Computed values

| Formula | Symmetry | Method | Remark | Excess enthalpy over a mechanical mixture of Pmm2 NbMo3Se8 and Pmm2 NbW3Se8 [meV atom⁻¹] |
|---|---|---|---|---|
| MoNbSe8W2 | Pmm2, no. 25 | rSCAN | doubtful: it includes the strain energy of another functional's geometry | -1.788 |